DFT results

compound	space group	case	method	remark	result
NbRu2Al	Fm-3m	+1.5% (001) biaxial strain	PET-OMat-S (machine-learned potential)	without LO-TO splitting	highest-frequency Γ mode without LO–TO splitting 295 cm-1
CuS	F-43m	-	PBEsol+DMFT	-	largest lasting magnetic moment of any d shell in the paramagnetic regime 0.030 μ_B; maximum equal-time d-shell moment 0.556 μ_B; quasiparticle mass renormalization 1.039
Ag2Sn	C2/c	-	HISS	-	calculated energy gap 0.00 eV
CaAuZn2Si	I4mm	-	DFT (PBEsol)	-	density of electronic states g(E) within roughly 0.2 eV on either side of the Fermi level 0.314 states/eV per atom; Voigt–Reuss–Hill shear modulus 36.54 GPa; Hill-averaged Young's modulus 95.94 GPa; elastic constant C11 140.6 GPa; elastic constant C12 34.78 GPa; elastic constant C13 69.16 GPa